First-principles data

According to r2SCAN meta-GGA, Cr at infinite dilution in Hf3Si2 (hafnium silicide) (space group #127) (remark: it replaces Hf; with a chemical potential of -0.79 eV for the replaced atom) has an enthalpy of solution from the pure element of 0.60 eV. According to r2SCAN meta-GGA, dilute boron substituting for silicon (B(Si)) in diiron silicide (Fe2Si) (space group #164) (remark: with a chemical potential of -0.39 eV for the replaced atom) has an enthalpy of solution from the pure element of 1.26 eV.